Simulation summary

When La3RuAu2 in Cmmm, no. 65 is calculated with DFT-r2SCAN, the reflectance (450 nm) is 51 %, the reflectance (550 nm) is 58 %, the reflectance (633 nm) is 57 % and the reflectance (650 nm) is 57 %.